First-principles data

cubic KCl(100)/cubic BaSnO3(110) junction, fit 2 by r²SCAN+rVV10 with HSE06 band edges -> valence-band offset (KCl minus BaSnO3) -0.415 eV, conduction-band offset (KCl minus BaSnO3) 3.59 eV
trigonal Ge2Sb2Te5(0001)/rhombohedral MoS2(0001) junction by r²SCAN+rVV10 with HSE06 band edges -> valence-band offset (Ge2Sb2Te5 minus MoS2) 0.919 eV, conduction-band offset (Ge2Sb2Te5 minus MoS2) -0.159 eV
rhombohedral InSe(0001)/cubic ZrO2(111) junction by r²SCAN+rVV10 with HSE06 band edges -> valence-band offset (InSe minus ZrO2) 2.09 eV, conduction-band offset (InSe minus ZrO2) -1.78 eV
orthorhombic PtO2(100)/tetragonal SnO2(110) junction, fit 3 by r²SCAN+rVV10 with HSE06 band edges -> valence-band offset (PtO2 minus SnO2) 0.968 eV, conduction-band offset (PtO2 minus SnO2) 0.228 eV
monoclinic BiScO3(010)/cubic GaAs(110) junction by r²SCAN+rVV10 with HSE06 band edges -> valence-band offset (BiScO3 minus GaAs) -1.93 eV, conduction-band offset (BiScO3 minus GaAs) 0.355 eV
orthorhombic P(010)/orthorhombic MgGeN2(010) junction by r²SCAN+rVV10 with HSE06 band edges -> valence-band offset (P minus MgGeN2) 2.68 eV, conduction-band offset (P minus MgGeN2) -1.09 eV
monoclinic HfZrO4(001) [ferroelectric hafnia (100)]/cubic MgS(100) junction by r²SCAN+rVV10 with HSE06 band edges -> valence-band offset (HfZrO4 minus MgS) -1.91 eV, conduction-band offset (HfZrO4 minus MgS) -0.0293 eV
hexagonal Li3N(10-10)/rhombohedral Cr2O3(10-11) junction by r²SCAN+rVV10 with HSE06 band edges -> valence-band offset (Li3N minus Cr2O3) 1.02 eV, conduction-band offset (Li3N minus Cr2O3) -1.52 eV
Pnma MoO3(100) on F-43m ZnSe(110) by r²SCAN+rVV10 with HSE06 band edges -> valence-band offset (MoO3 minus ZnSe) -2.97 eV, conduction-band offset (MoO3 minus ZnSe) -2.11 eV
Pnma GdGaO3(110) on Pmc21 AlGaN2(010) [wurtzite (10-10)] by r²SCAN+rVV10 with HSE06 band edges (remark: 4f levels left out) -> valence-band offset (GdGaO3 minus AlGaN2) -1.15 eV, conduction-band offset (GdGaO3 minus AlGaN2) 0.284 eV
trigonal SrMg2Sb2(0001)/cubic SiC2N4(111) junction by r²SCAN+rVV10 with HSE06 band edges -> valence-band offset (SrMg2Sb2 minus SiC2N4) 3.12 eV, conduction-band offset (SrMg2Sb2 minus SiC2N4) -1.15 eV
cubic K2PtCl6(100)/cubic RbCl(100) junction by r²SCAN+rVV10 with HSE06 band edges -> valence-band offset (K2PtCl6 minus RbCl) 0.935 eV, conduction-band offset (K2PtCl6 minus RbCl) -2.43 eV